Computed values

Q: What does r2SCAN give for rhombohedral GeHfLiO₆Ta (R3m)?
A: The density is 6.71 g/cc and the energy of cohesion is 6.39 eV atom⁻¹.

Q: What does G0W0 with the Bethe-Salpeter equation (from r2SCAN) give for tetragonal ordered Mg₀.₅Zn₀.₅O (I4₁/amd)?
A: The energy of the lowest-lying direct excitonic state at the G₀W₀+BSE level is 5.35 eV and the theoretical excitonic binding energy entering the optical bandgap is 0.27 eV.

Task: estimate the r2SCAN result for triclinic C₃K₅N₆Tl (P1).
Answer: elastic shear modulus 12 GPa and elastic modulus 31 GPa

Task: estimate the r2SCAN+U result for triclinic Al₂CuO₆Si (P1).
Answer: density 4.67 g/cc and decomposition energy ΔEd (compound minus competing phases) 123 meV atom⁻¹

Task: estimate the HSE06 result for Sc2V6O9 (C2/m).
Answer: volume per atom 10.5 Å3/atom

Q: What does the study of a defect (r2SCAN, against HSE06's band edges, with one trapped carrier's self-interaction removed) give for a beryllium atom occupying an aluminum lattice site (Be_Al) in tetragonal AlNOZn (P4₂/m)?
A: The dopant E_form (mid-gap Fermi level) is 2.12 eV.

Task: estimate the r2SCAN result for the tetragonal NbO₃Ta₂ (111) surface (P4/mmm).
Answer: surface formation energy 2.36 J/m²

Q: What does the study of a defect (r2SCAN, against HSE06's band edges, with one trapped carrier's self-interaction removed) give for a lithium atom occupying a magnesium lattice site (Li_Mg) in orthorhombic BrMg₂N (Pna2₁)?
A: The defect formation energy E_f (EF at midgap, most favorable chemical potentials) is 2.39 eV.

Task: estimate the PBEsol result for the orthorhombic CLa₃Te (101) surface (Pnma).
Answer: vacuum work function 2.93 eV

Q: What does r2SCAN give for tetragonal Bi₁₀CsNb₂₀Ta₃₅ (P4/m)?
A: The magnetic moment per atom is 0.00 μB per atom.

Q: What does r2SCAN+rVV10 give for AgVMoS4 (Cmcm)?
A: The density is 4.96 g/cc, the decomposition energy ΔEd (compound minus competing phases) is 48 meV atom⁻¹ and the energy of cohesion is 4.62 eV atom⁻¹.

Q: What does PBEsol give for the monoclinic B₄TaW₃ (10-1) surface (Pm)?
A: The surface formation energy is 3.33 J/m².

Task: estimate the r2SCAN+rVV10 result for the tetragonal CdI₄Pb (001) surface (I4₁/a).
Answer: surface formation energy 0.21 J/m²

Q: What does r2SCAN give for orthorhombic NbPdTa₁₀ (Cmmm)?
A: The formation energy per atom is -0.06 eV atom⁻¹.

Q: What does HSE06 give for monoclinic CaO₉Si₄ (C2)?
A: The theoretical band gap Eg is 6.73 eV.

Task: estimate the r2SCAN result for Sr5Ge2Po2 (Cmce).
Answer: bulk elastic modulus 34 GPa